Calculations on MnCo2Ni (Pmm2, No. 25) with DFT-PBE yield a net magnetic moment μ of 1.39 μB/atom.
Calculations on Hf2SnGeO8 (Cmmm) with DFT-PBE yield a conduction-band effective mass of 0.33 m_0.
Calculations on Cr4ZrMo3N8 (Cm, No. 8) ([010] axis strained uniaxially by -3.6%) with DFT-PBEsol yield an a of 22.21 Å, a b lattice parameter of 2.701 Å, a lattice parameter c of 4.907 Å, a density of 8.081 g cm⁻³, a ⟨dNN⟩ of 2.036 Å and a shortest Zr–neighbor distance in the first coordination shell of 2.178 Å.
Calculations on a two-dimensional structure of MoTe2 with DFT (r2SCAN) yield an electron affinity χ of 3.93 eV.